Computed values

Calculations on the (0001) surface of LaAuSn (P63mc) with r2SCAN yield a surface energy σ of 1.1 J/m2.

With r2SCAN+rVV10, we obtain for the Mo1 Tc1 Zr2 (100) surface (Fm-3m) a surface energy σ of 2.6 J/m2.